Calculations on TiTaRuCu in No. 99 with DFT-PBE yield a mass density of 10.84 g/cm3, an average nearest-neighbor distance of 2.661 angstrom, an a-axis length of 3.075 angstrom, a c-axis length of 6.370 angstrom and an average nearest-neighbor distance at the 14-coordinate Cu site of 2.874 angstrom. Calculations on ordered SnS0.5Se0.5 in No. 12 with DFT-PBEsol yield an E_form of -0.45 eV/atom. With SCAN, we obtain for a sheet of Ti3SnSe8 (+1% biaxial strain in its plane) a workfunction of 5.58 eV. Calculations on AlB3N4 in No. 187 (at a pressure of 1 GPa) with PBE+D3(BJ) (remark: doubtful) yield a c-axis length of 13.01 angstrom and a relative volume change of -3.195 %.